r2SCAN+rVV10 run on low-cristobalite SiO2(101) (single-silanol coverage: 4.9 nm⁻²), band of the O-H stretch of hydrogen-bonded OH bonded to Si (the higher in wavenumber of 2 such; one mode per cell) at the reacting site after the step O-Ru(C5H5)(CO)2* + H2O → O-Ru(OH)(CO)2* + CpH (earlier: RuCpEt(CO)2 binds at O-H and loses Et as C2H6), cell area 1.6 nm² (remark: such values missed their lab check in r2SCAN+rVV10; the product may have lower forms) finished: harmonic vibrational frequency = 3629 cm⁻¹, harmonic frequency with H replaced by D = 2644 cm⁻¹
rev-vdW-DF2 run on β-Si3N4(0001) with 6.0 NH2 and 6.0 NH per nm², band of the N-H stretch of hydrogen-bonded NH2 bonded to Si (one mode per cell) at the reacting site after the step N-HfCl2(NH2)* + NH3 → N-HfCl(NH2)2* + HCl (earlier: HfCl4 binds at N-H and loses Cl as HCl, then NH3 replaces the grafted group's Cl with NH2, releasing HCl), 1.5 nm² cell (remark: such values missed their lab check in r2SCAN+rVV10; the product may have lower forms) finished: harmonic vibrational frequency = 3155 cm⁻¹
PBEsol run on hydroxylated monoclinic HfO2(-111), with 2.3 terminal OH and 2.3 bridging OH per nm², band of the symmetric Si-Cl stretch of Cl bonded to Si (mixed with the Hf-O stretch of O bonded to Hf and Si; Si-Si stretch of Si bonded to three Cl and Si; the higher in wavenumber of 2 such; one mode per cell) at the reacting site after the step O-H* + Si2Cl6 → O-Si(SiCl3)Cl2* + HCl (SiCl3 = trichlorosilyl), 1.3 nm² cell (remark: such values missed their lab check in r2SCAN+rVV10; the product may have lower forms) finished: harmonic vibrational frequency = 514 cm⁻¹
rev-vdW-DF2 run on bare Ru(0001), band of the rock of CH3 bonded to O (2 modes per cell) at the reacting site before the step OMe* → H2C=O* + H* (earlier: OMe is adsorbed alone), 1.0 nm² cell (remark: such values missed their lab check in r2SCAN+rVV10) finished: harmonic vibrational frequency (intensity-weighted average) = 1118 cm⁻¹